Computed values

| formula | space group | system | method | remark | result |
|---|---|---|---|---|---|
| H in place of one Si atom 5.3 Å below the Si-terminated ZrSi2(021) surface | - | axes c < a < b, H sits at the side of the vacancy, whose formation is included | BEEF-vdW on rescaled rev-vdW-DF2 geometries | the same calculation in rev-vdW-DF2 missed its lab check on pure metals | substitution energy (H taken from gaseous ½ H2, Si returned to solid Si) 2.26 eV |
| amorphous oxide of In and Ga in the atomic ratio 1:2 | - | Ga atom (with a share of the trapped electrons; neighbours O at 1.84, 1.89 and 2.00 Å; nearest metal Ga at 2.47 Å; 1.57 Å from the defect) at an O vacancy (charge 0; the missing O was bonded to 2 Ga; nearest metals Ga at 1.6 Å, Ga at 1.7 Å, Ga at 2.6 Å, In at 3.3 Å and In at 3.5 Å) | r2SCAN meta-GGA | such values missed their lab check; a learned potential made the glass | quadrupole coupling C_Q of ⁷¹Ga 31.4 MHz; field-gradient asymmetry η 0.54 |
| amorphous Si3N4 surface with 4.3 NH2 and 4.3 NH groups per nm² | - | F atom (in a molecule with no bond to the surface; bonded to C; one of 6 alike) of intact adsorbed hexafluoroacetylacetone (enol), coverage 0.86 per nm² | r2SCAN on r2SCAN+rVV10 geometries | one small patch, and a learned potential made the glass; the surface is metastable, as it has a lower form; at best metastable, as a reacted form is lower | Bader charge of F (ground state) -0.66 e; range of the initial-state F 1s shifts over the like atoms (highest less lowest) 0.14 eV |
| otherwise H-saturated Si(110) surface | - | band of the Si-Cl stretch of Cl bonded to Si (2 modes per cell) at the reacting site after the step SiH2Cl2(g) → SiH2Cl* + Cl* (at two bonded surface atoms (bare Si and bare Ge)), 1.3 nm² cell | DFT (PBEsol) | the product may have lower forms | harmonic wavenumber (intensity-weighted mean) 519 cm-1 |
| ZnTe (F-43m) with Na on 3.12% of the Zn sites (5.6×10²⁰ cm⁻³) | - | periodic array of neutral dopants, at the undoped r2SCAN+rVV10 lattice, no spin-orbit coupling | r2SCAN meta-GGA | not checked against measurements | Fermi level below the valence band edge 0.143 eV; Fermi level below the conduction band edge 1.997 eV |
| bare Cu(111) | - | reaction F* + SiF3* → SiF4 (ligand's removal by a reducing agent's fragment; following SiF4 → SiF3* + F*; the grafted Si is bonded to two Cu of the surface), 0.88 nm² cell | r2SCAN+rVV10 | - | zero-point correction to the activation barrier -0.01 eV; zero-point correction to the reaction energy (to the separated products) 0.04 eV |
| clean Cu2O(111) surface | - | N atom (bonded to 2 C and Si) of intact adsorbed SiMe2(NMe2)2, coverage 0.81 per nm² | HSE06 ΔSCF on r2SCAN+rVV10 geometries | its lab check passed, but had no case like this; another termination may be more stable; the surface is metastable, as it has a lower form | core-level N 1s binding energy (from the vacuum level of the adsorbate-free surface, calibrated to one measured line) 404.06 eV |
| fcc Rh Σ9 (114)[1-10] symmetrical tilt grain boundary containing Ta | - | substituting for Rh, 3.26 solute atoms per nm² | PBEsol + Landauer transport | the same calculation in r2SCAN missed its lab check on pure metals' clean boundaries; may not be converged | specific resistance added to the clean boundary's 0.14 fΩ m²; specific resistance 0.559 fΩ m²; mean electron reflection probability 56.9 %; Landauer conductance per area 1.017 ×10¹⁵ S/m² |
| sapphire (Al2O3) | - | N_O–Si_Al, charge -1, spin 1/2, about C1 symmetry, nucleus: Al with 6 O at 1.84 to 1.97 Å, 3.34 Å from the atom with the most spin | PBEsol on HSE06 geometries | this charge is never the stable one | quadrupole coupling eQVzz/h of ²⁷Al 2.19 MHz; net spin on the atom (in its Voronoi cell) 0.007 electrons |
| Sb in place of one Ru atom in the top plane of the Al/Ru-terminated RuAl(110) surface | - | - | BEEF-vdW on rescaled rev-vdW-DF2 geometries | the same calculation in rev-vdW-DF2 missed its lab check on pure metals | substitution energy (Sb taken from gaseous SbH3 minus 3/2 H2, Ru returned to solid Ru) -2.05 eV; segregation energy (from the like site 4.2 Å deep, negative if this site is favored) -2.48 eV |
| hydroxyl-terminated monoclinic HfO2 (-111) (terminal OH: 2.3 nm⁻², bridging OH: 2.3 nm⁻², H2O: 2.3 nm⁻²) | - | Cl atom (bonded to Hf of the surface; accepting 3 H bonds from O) of reacted HCl (split into Cl (on Hf) and H (on O)), coverage 0.76 per nm² | r2SCAN ΔSCF on r2SCAN+rVV10 geometries | not checked against measurements; other products may be lower | core-level Cl 2p3/2 binding-energy shift (relative to Cl bonded to H in gaseous HCl) -4.02 eV; initial-state part of the Cl 2p3/2 shift (relative to Cl bonded to H in gaseous HCl) -1.40 eV; final-state (screening) part of the Cl 2p3/2 shift (relative to Cl bonded to H in gaseous HCl) -2.62 eV |
| intermediate in the In(SiCl3)(CH3)2 + SiCl3CH3 channel of the gas-phase In(CH3)3 + Si2Cl6 reaction | - | singlet, whose only reacting bonds are the old Si-Si and the new Si-C | r2SCAN-D4//ωB97X-D3(BJ) | not checked against measurements | enthalpy at 298 K relative to the separated reactants 35.2 kJ/mol |
| thermal-mode ALD Co on Co(0001) (precursor: Co(CO)3(NO), co-reactant: N2O) | - | doses: 10 Pa for 2 s then 100 Pa for 10 s, with 5 s purges | a mean-field microkinetic model on RPBE//rev-vdW-DF2 (worse than guessing on published processes) | this model missed its lab check; the model has no sink for the precursor's carbon, so any that stays limits growth; unlimited, CVD-like growth from an endless supply of gas | net Co growth per cycle (200 °C) 140 atoms/nm²; net Co growth per cycle (300 °C) 1200 atoms/nm²; net Co growth per cycle (400 °C) 570 atoms/nm² |
| AlCo | #221 | site-exchange disorder, long-range order parameter 0.51, where 1 is ordered and 0 random, begun with parallel moments | DFT (PBEsol) | a cell changed shape, which a film might not allow | density 6.02 g/cm³; volume change from the perfect crystal with as many sites (uncertain by 0.5 points or more) 5.6 % |
| pristine MgO(100) | - | ordered monolayer of the carboxylic acid C11H5F17O2 (R-COOH → RCOO* + H*, R = 1H,1H,2H,2H-perfluorodecyl, H* on a surface anion), 3.25 molecules per nm², 2 per cell | optB88-vdW on rev-vdW-DF2 geometries | not checked against measurements | reaction energy per molecule (from the uncoated surface and the gas, negative if favourable) -2.60 eV |
| NbB2 | #191 | interstitial H diffusion, at the highest saddle for diffusion in three dimensions, H next to 2 B | r2SCAN meta-GGA | the real crystal is probably full of vacancies, unlike this ideal one | Bader charge of H -0.81 e; Bader volume of H 3.6 Å³ |
| F-substituted rutile GeO2(110) (initially bare, 1.9 O/nm² replaced, 2 F per O) | - | 1.07 nm² cell | r2SCAN+rVV10 | from a provisional projection; sensitive to the slab's thickness | mean F-Ge ICOHP (added F bonded to 2 Ge) -4.39 eV; mean F-Ge bond order ICOBI (added F bonded to 2 Ge) 0.37 |
| wurtzite GaN | P63mc | As on N's site next to Li on Ga's site, charge +1, spin 1/2, about C1 symmetry, nucleus: As with 1 N at 2.01 Å, 1 Li at 2.32 Å and 2 Ga at 2.41 to 2.46 Å, part of the defect and with the most spin | r2SCAN on HSE06 geometries | a lower, rearranged state exists; the isotropic part lacks core polarization; in a test radical the isotropic part was over 25% off the all-electron value | isotropic ⁷⁵As hyperfine coupling a 241 MHz; axial ⁷⁵As hyperfine coupling b (A∥ = a + 2b) 151 MHz |
| a single O adatom on monolayer 1T-HfS2 | - | - | HSE06+D3(BJ)//r2SCAN+rVV10 | not checked against measurements; the adatom is metastable, as it's lower once it enters or rearranges the surface | adsorption energy from the free atom (negative if bound) -3.511 eV |
| TiB2 | P6/mmm | V migration by the vacancy mechanism, on Ti's site, paired with a vacancy of Ti | PBEsol on r2SCAN geometries | the same calculation in r2SCAN missed its lab check; may not be converged with the cell's size | activation energy of diffusion at a fixed vacancy concentration 6.12 eV |
| V_Si near the interface of HfO2/SiO2 on Si(001) | - | 1.7 Å into the Si from interface 1, the upper (001) face of Si against SiO2, at a site bonded to 4 Si | HSE06 hybrid DFT | one site in one model; includes a wider rearrangement of the stack; not converged with the cell's size; this method missed its lab check | effective correlation energy U (charge -1) 0.53 eV |
| surface reaction N2O_ads → NO_ads + N_ads on Mo(110) with 2.9 × 10¹⁴ cm⁻² of preadsorbed (CH3)3CN | - | 1.75 nm² cell | harmonic transition-state theory on r2SCAN+rVV10//rev-vdW-DF2 | the same calculation in rev-vdW-DF2 missed its lab check on clean surfaces' barriers; an adsorbed state may be short-lived; it may split as it lands | log10 of the forward rate constant in s⁻¹ (200 °C) 12.7; log10 of the forward rate constant in s⁻¹ (300 °C) 12.8; log10 of the forward rate constant in s⁻¹ (400 °C) 12.8 |
| amorphous Ga-Zn oxide (Ga:Zn = 1:5) | - | Zn atom (bonded to 4 O; 1.99 Å from the defect) at an O vacancy (charge +2; the missing O was bonded to 1 Ga and 3 Zn; nearest metals Zn at 2.0 Å, Zn at 2.4 Å, Zn at 2.6 Å, Ga at 2.6 Å and Zn at 3.0 Å) | LAK on r2SCAN geometries | such values missed their lab check; a learned potential made the glass | quadrupole coupling C_Q of ⁶⁷Zn -12.7 MHz |
| a-HfO2-coated a-SiO2 | - | added O atom (bonded to 1 O at 1.45 Å and 3 Hf at 2.19 to 2.42 Å; 3.4 Å into the amorphous HfO2 from the interface) at interstitial O (charge 0; 3.4 Å into the amorphous HfO2 from the interface) in a stack | r2SCAN ΔSCF on HSE06 geometries | atoms' shifts narrowly missed their lab check; one small model of the interface | core-level O 1s binding-energy shift (relative to the mean line inside the amorphous HfO2 without the defect) 2.27 eV |